LDA on r2SCAN+rVV10 geometries run on a free-standing (-111) film of 6 cation layers cut from monoclinic (P21/c) HfO2, bare, doped with 2 Sm for Hf and 1 O vacancy per 44 Å² cell, dopants in the outermost cation layer (remark: the same calculation in r2SCAN+rVV10 missed its lab check) finished: segregation energy from the film's middle (negative if favorable) = -1.324 eV per Sm